Computed values

Task: estimate the r²SCAN+rVV10 result for Co (0001) deposited on KCl (001).
Answer: metal–substrate distance 2.78 Å

Q: What does r²SCAN+rVV10 give for Ag (111) deposited on SrO (001)?
A: The metal–substrate distance is 2.87 Å.

Task: estimate the r²SCAN+rVV10 result for Al (111) deposited on SrO-terminated SrTiO₃ (001).
Answer: metal–substrate distance 2.43 Å

Q: What does r²SCAN+rVV10 give for Ag (111) deposited on bixbyite-structured In₂O₃ (110)?
A: The metal–substrate distance is 2.20 Å.

Q: What does r²SCAN+rVV10 give for Pd (111) deposited on Al-terminated Ti₂AlN (0001)?
A: The metal–substrate distance is 2.06 Å.

Q: What does r²SCAN+rVV10 give for Pd(001) on ZnAl2O4(001) (spinel structure)?
A: The metal–substrate distance is 2.28 Å.

Q: What does r²SCAN+rVV10 give for Pt(001) on ZrO2(001) (tetragonal zirconia structure)?
A: The metal–substrate distance is 1.81 Å.

Q: What does r²SCAN+rVV10 give for Zn(0001) on CaZrO3(001) (orthorhombic perovskite structure)?
A: The metal–substrate distance is 2.30 Å.

Task: estimate the r²SCAN+rVV10 result for Sn (100) deposited on Li₂SiO₃ (100).
Answer: metal–substrate distance 2.93 Å

Q: What does r²SCAN+rVV10 give for V (110) deposited on AlF₃ (112̄0)?
A: The metal–substrate distance is 1.56 Å.

Task: estimate the r²SCAN+rVV10 result for Ni (111) deposited on TeO₂ (101).
Answer: metal–substrate distance 1.55 Å

Task: estimate the r²SCAN+rVV10 result for CuPd (110) deposited on α-cristobalite-structured SiO₂ (001).
Answer: metal–substrate distance 1.77 Å